First-principles data

RbReO3 in Pm-3m; isotropic Eliashberg theory in PBEsol; superconducting transition temperature from isotropic Eliashberg theory 0.0 K
NaPdAg6 in Fm-3m; isotropic Eliashberg theory in PBEsol; superconducting transition temperature from isotropic Eliashberg theory 0.0 K